| Compound | Space group | Functional | Formation energy [eV/atom] |
|---|---|---|---|
| monoclinic (CH3F)2(Cl2) | C2/m | rev-vdW-DF2 | -0.50 |
| orthorhombic CsCuFe2Se4 | Ccc2 | r2SCAN | -0.69 |
| LaMg2GaO5 | P21/c | r2SCAN | -2.83 |
| orthorhombic Mg2PdO4 | Imma | r2SCAN | -1.94 |